DFT results

1. initially bare Cu(111), after adsorbing 18.2 H per nm², removal of one surface atom as CuH(g), 0.66 nm² cell: r2SCAN+rVV10 (remark: not checked against measurements; an upper bound) removal energy (at the easiest site found, with any ligands taken from the surface) 4.54 eV
2. antipolar orthorhombic (Pbca) Hf0.5Zr0.5O2 with La on 12.5% of the cation sites and F on 6.25% of the anion sites, stress-free, one quasi-random Hf14Zr14La4O60F4 cell: DFT-r2SCAN (remark: not checked against measurements) energy relative to the polar Pca21 phase -1.3 meV per formula unit
3. Cu2Cd Laves phase (space group P6_3/mmc, hexagonal), r2SCAN-relaxed structure: r2SCAN+SOC + Boltzmann transport with a constant relaxation time (remark: the same calculation in r2SCAN missed its lab check on Hall coefficients for a constant mean free path) ordinary weak-field Hall coefficient at 295 K (negative if electron-like) (field along a) -2.17 ×10⁻¹⁰ m³/C, ordinary weak-field Hall coefficient at 295 K (negative if electron-like) (field along c) -1.69 ×10⁻¹⁰ m³/C, ordinary weak-field Hall coefficient at 295 K (negative if electron-like) (averaged over directions) -2.01 ×10⁻¹⁰ m³/C
4. reaction Ru(dmpd)2(g) + 14 O2(g) → Ru(s) + 14 CO2(g) + 11 H2(g), dmpd: 2,4-dimethylpentadienyl: RPBE//rev-vdW-DF2 (remark: this method missed its lab check, putting depositions too far uphill) electronic reaction energy -54.07 eV, reaction free energy with each gas at 1 bar (200 °C) -61.23 eV, reaction free energy with each gas at 1 bar (300 °C) -62.38 eV, reaction free energy with each gas at 1 bar (400 °C) -63.57 eV
5. dissociative electron attachment to gas-phase AsO2H yielding H⁻ and AsO2: B2GP-PLYP-D3(BJ)//ωB97X-D3(BJ) (remark: not checked against measurements) thermochemical threshold energy at 0 K 1.88 eV
6. Σ9 (114)[1-10] symmetric tilt grain boundary in bcc W, extension normal to the interface at 0 K, in-plane cell vectors frozen, 34-site bicrystal, minimum width 4.5 Å, interfaces 13 Å apart, 450 eV kinetic energy cutoff, strain relative to the solute-free bicrystal length, tensile stress positive: DFT-PBEsol normal stress (at 0% strain) 0.2 GPa, normal stress (at 3% strain) 12.0 GPa, normal stress (at 6% strain) 21.7 GPa, normal stress (at 9% strain) 29.3 GPa, normal stress (at 12% strain) 34.3 GPa, normal stress (at 13.5% strain) 35.6 GPa
7. clean surface of amorphous Al2O3, reaction Al* + CH3OH(g) → Al(OCH3)* + H* (on O) at a top Al atom (originally bonded to 3 O), surface unit cell of 1.11 nm²: ωB97M-V//r2SCAN+rVV10 (remark: not checked against measurements; one patch of a glass that a learned potential made) reaction energy of the ligand's uptake -1.93 eV
8. gas-phase reaction MoO2Cl2 → MoO2Cl + Cl: PBE0-D3(BJ) reaction enthalpy at 298 K 411.9 kJ/mol, reaction entropy at 298 K and 1 bar 148 J/(mol K)